Q: What does r²SCAN give for LiYC2N4 (Pbcn) (remark: has imaginary modes)?
A: The ω_max is 2253 cm^-1.

Task: estimate the r²SCAN+rVV10 result for the thallium thulium selenide TlTmSe2 (R-3m).
Answer: ω_max 202 cm^-1, ωLO,max at Γ 202 cm^-1, mean vibrational frequency 103 cm^-1, equivalent Debye temperature for the first phonon frequency moment 198 K, largest gap in the vibrational density of states (VDOS) 8 cm^-1 and ZPVE 19.2 meV per atom

Task: estimate the r²SCAN+U result for AgFe(CO3)2 (R-3).
Answer: ω_max 1519 cm^-1, ωLO,max at Γ 1503 cm^-1, mean vibrational frequency 540 cm^-1, equivalent Debye temperature for the first phonon frequency moment 1037 K, largest gap in the vibrational density of states (VDOS) 281 cm^-1 and ZPVE 100.5 meV per atom

Q: What does r²SCAN+U give for Ni2CaTeO6 (R3)?
A: The ω_max is 711 cm^-1, the ωLO,max at Γ is 709 cm^-1, the mean vibrational frequency is 367 cm^-1, the equivalent Debye temperature for the first phonon frequency moment is 704 K, the largest gap in the vibrational density of states (VDOS) is 44 cm^-1 and the ZPVE is 68.3 meV per atom.

Task: estimate the r²SCAN result for the barium phosphide BaP10 (Cmc2_1).
Answer: ω_max 484 cm^-1, mean vibrational frequency 269 cm^-1, equivalent Debye temperature for the first phonon frequency moment 517 K, largest gap in the vibrational density of states (VDOS) 72 cm^-1, ZPVE 50.1 meV per atom and specific isochoric heat capacity cv at T = 298 K 0.519 kJ/(kg K)

Q: What does r²SCAN give for Ba3RhC3N3 (P6_3/m)?
A: The ω_max is 1781 cm^-1, the mean vibrational frequency is 393 cm^-1, the equivalent Debye temperature for the first phonon frequency moment is 754 K, the largest gap in the vibrational density of states (VDOS) is 1124 cm^-1, the ZPVE is 73.1 meV per atom and the specific isochoric heat capacity cv at T = 298 K is 0.325 kJ/(kg K).

Q: What does r²SCAN+U give for TiYSi2O7 (C2)?
A: The ω_max is 1100 cm^-1, the ωLO,max at Γ is 1100 cm^-1, the mean vibrational frequency is 466 cm^-1, the equivalent Debye temperature for the first phonon frequency moment is 894 K, the largest gap in the vibrational density of states (VDOS) is 145 cm^-1 and the ZPVE is 86.7 meV per atom.

Task: estimate the r²SCAN result for pyrite-type SiP2 (Pa-3).
Answer: ω_max 498 cm^-1, mean vibrational frequency 313 cm^-1, equivalent Debye temperature for the first phonon frequency moment 601 K, largest gap in the vibrational density of states (VDOS) 59 cm^-1, ZPVE 58.2 meV per atom and specific isochoric heat capacity cv at T = 298 K 0.682 kJ/(kg K)

Task: estimate the r²SCAN+U result for LaCr(PO4)2 (P-3).
Answer: ω_max 1185 cm^-1, ωLO,max at Γ 1152 cm^-1, mean vibrational frequency 488 cm^-1, equivalent Debye temperature for the first phonon frequency moment 936 K, largest gap in the vibrational density of states (VDOS) 344 cm^-1 and ZPVE 90.8 meV per atom

Q: What does r²SCAN+rVV10 give for the potassium cadmium arsenide KCd4As3 (R-3m) (remark: may be too low, without LO-TO splitting)?
A: The ω_max is 208 cm^-1.

Q: What does r²SCAN give for ferroelectric cesium dihydrogen phosphate?
A: The ω_max is 3057 cm^-1, the ωLO,max at Γ is 3045 cm^-1, the mean vibrational frequency is 721 cm^-1, the equivalent Debye temperature for the first phonon frequency moment is 1383 K, the largest gap in the vibrational density of states (VDOS) is 1182 cm^-1 and the ZPVE is 134.1 meV per atom.

Task: estimate the r²SCAN result for Li5AlS4 (P21/m).
Answer: ω_max 518 cm^-1, ωLO,max at Γ 518 cm^-1, mean vibrational frequency 272 cm^-1, equivalent Debye temperature for the first phonon frequency moment 521 K, largest gap in the vibrational density of states (VDOS) 0 cm^-1 and ZPVE 50.6 meV per atom

Q: What does r²SCAN give for the rubidium palladium oxide RbPd2O3 (R-3m)?
A: The ω_max is 595 cm^-1, the ωLO,max at Γ is 595 cm^-1, the mean vibrational frequency is 315 cm^-1, the equivalent Debye temperature for the first phonon frequency moment is 604 K, the largest gap in the vibrational density of states (VDOS) is 46 cm^-1 and the ZPVE is 58.6 meV per atom.

Task: estimate the r²SCAN result for the sodium erbium oxide NaErO2 (R-3m).
Answer: ω_max 563 cm^-1, ωLO,max at Γ 563 cm^-1, mean vibrational frequency 280 cm^-1, equivalent Debye temperature for the first phonon frequency moment 537 K, largest gap in the vibrational density of states (VDOS) 0 cm^-1 and ZPVE 52.1 meV per atom

Q: What does r²SCAN give for Na2P2S6 (P2_1/m)?
A: The ω_max is 693 cm^-1, the ωLO,max at Γ is 693 cm^-1, the mean vibrational frequency is 245 cm^-1, the equivalent Debye temperature for the first phonon frequency moment is 470 K, the largest gap in the vibrational density of states (VDOS) is 107 cm^-1 and the ZPVE is 45.6 meV per atom.

Q: What does r²SCAN give for Li3TaO4 (P2/c)?
A: The ω_max is 830 cm^-1, the ωLO,max at Γ is 830 cm^-1, the mean vibrational frequency is 377 cm^-1, the equivalent Debye temperature for the first phonon frequency moment is 723 K, the largest gap in the vibrational density of states (VDOS) is 22 cm^-1 and the ZPVE is 70.1 meV per atom.

Task: estimate the r²SCAN+rVV10 result for MgCdSe2 (Cm).
Answer: ω_max 320 cm^-1, ωLO,max at Γ 320 cm^-1, mean vibrational frequency 158 cm^-1, equivalent Debye temperature for the first phonon frequency moment 304 K, largest gap in the vibrational density of states (VDOS) 73 cm^-1 and ZPVE 29.4 meV per atom

Task: estimate the r²SCAN result for tantalum (Ta) (Im-3m).
Answer: ω_max 168 cm^-1, mean vibrational frequency 114 cm^-1, equivalent Debye temperature for the first phonon frequency moment 219 K, largest gap in the vibrational density of states (VDOS) 0 cm^-1, ZPVE 21.3 meV per atom and specific isochoric heat capacity cv at T = 298 K 0.134 kJ/(kg K)
Experiment gives Ta (Im-3m) a Debye temperature of 250 K (calorimetric, low-temperature limit).

Task: estimate the r²SCAN result for the strontium technetium oxide Sr2TcO4 (I4/mmm).
Answer: ω_max 835 cm^-1, ωLO,max at Γ 770 cm^-1, mean vibrational frequency 298 cm^-1, equivalent Debye temperature for the first phonon frequency moment 573 K, largest gap in the vibrational density of states (VDOS) 32 cm^-1 and ZPVE 55.5 meV per atom

Q: What does r²SCAN+U give for NaFe(SO4)2 (C2/m)?
A: The ω_max is 1306 cm^-1, the mean vibrational frequency is 488 cm^-1, the equivalent Debye temperature for the first phonon frequency moment is 936 K, the largest gap in the vibrational density of states (VDOS) is 302 cm^-1, the ZPVE is 90.7 meV per atom and the specific isochoric heat capacity cv at T = 298 K is 0.726 kJ/(kg K).

Task: estimate the r²SCAN result for intermetallic ScCu2 (I4/mmm).
Answer: ω_max 291 cm^-1, mean vibrational frequency 163 cm^-1, equivalent Debye temperature for the first phonon frequency moment 312 K, largest gap in the vibrational density of states (VDOS) 16 cm^-1, ZPVE 30.2 meV per atom and specific isochoric heat capacity cv at T = 298 K 0.410 kJ/(kg K)

Q: What does r²SCAN give for the calcium iridium oxide Ca3IrO6 (P2_1/c)?
A: The ω_max is 742 cm^-1, the mean vibrational frequency is 333 cm^-1, the equivalent Debye temperature for the first phonon frequency moment is 639 K, the largest gap in the vibrational density of states (VDOS) is 93 cm^-1, the ZPVE is 61.9 meV per atom and the specific isochoric heat capacity cv at T = 298 K is 0.482 kJ/(kg K).

Q: What does r²SCAN+U give for SrFe3O13P3 (P2_1/m)?
A: The ω_max is 1224 cm^-1, the ωLO,max at Γ is 1224 cm^-1, the mean vibrational frequency is 466 cm^-1, the equivalent Debye temperature for the first phonon frequency moment is 894 K, the largest gap in the vibrational density of states (VDOS) is 252 cm^-1 and the ZPVE is 86.7 meV per atom.

Q: What does r²SCAN+rVV10 give for C8H24As6BiN2RbS12 (R-3)?
A: The ω_max is 3151 cm^-1, the mean vibrational frequency is 956 cm^-1, the equivalent Debye temperature for the first phonon frequency moment is 1833 K, the largest gap in the vibrational density of states (VDOS) is 1520 cm^-1, the ZPVE is 177.7 meV per atom and the specific isochoric heat capacity cv at T = 298 K is 0.557 kJ/(kg K).